Computed values

[r²SCAN+U] CoSb2O4 (P42/m): bulk modulus B = 58 GPa
[r²SCAN] BeLa₃LuS₇ (P6₃, hexagonal): bulk modulus B = 54 GPa
[r²SCAN+rVV10] Sr2CuAs2 (C2/m): bulk modulus B = 56 GPa
[r²SCAN] Ga₂RuTi₂ (P4/mbm, tetragonal): bulk modulus B = 162 GPa
[r²SCAN+rVV10] Se₄SrTb₂ (Pnma, orthorhombic): bulk modulus B = 55 GPa
[r²SCAN] Y₂Zn₂Zr₃ (R3m, rhombohedral): bulk modulus B = 76 GPa
[r²SCAN] Zr3RhCu2Al3 (P-62m): bulk modulus B = 140 GPa
[r²SCAN] Ti3Fe2Ru (P4/mmm): bulk modulus B = 161 GPa
[r²SCAN+rVV10] CuC₄ONH₇Cl (C2/m, monoclinic): bulk modulus B = 14 GPa
[r²SCAN] C₃CrY₃ (Cmcm, orthorhombic): bulk modulus B = 124 GPa
[r²SCAN] In₄PtYb (Cmcm, orthorhombic): bulk modulus B = 72 GPa
[r²SCAN] CuLa₃S₇Sn (P6₃, hexagonal): bulk modulus B = 58 GPa
[r²SCAN] HfVGe (I4/mmm): bulk modulus B = 142 GPa
[r²SCAN] CoFeTi₆ (I4/mmm, tetragonal): bulk modulus B = 123 GPa
[r²SCAN+rVV10] ClTl (Cmcm, orthorhombic): bulk modulus B = 24 GPa; vs experiment: ClTl (Pm-3m): bulk modulus = 23.5 GPa
[r²SCAN+rVV10] La₄PS₃ (I4/mmm, tetragonal): bulk modulus B = 85 GPa